When AgS₄Sr₂Y (space group P2/m, monoclinic) is calculated with r²SCAN, the electrons per atom (filled shells, Ag 4d) is 9.9, the band centre from the valence band top (filled shells, Ag 4d) is -2.61 eV, the electrons per atom (filled shells, Y 4d) is 1.7, the electrons per atom (filled shells, S 3p) is 5.2 and the band centre from the valence band top (filled shells, S 3p) is -2.45 eV. When Ge₁₃Pt₄Y₃ (space group R3c, rhombohedral) is calculated with r²SCAN, the electrons per atom (filled shells, Ge 4p) is 2.7 and the band centre from the Fermi level (filled shells, Ge 4p) is -4.07 eV.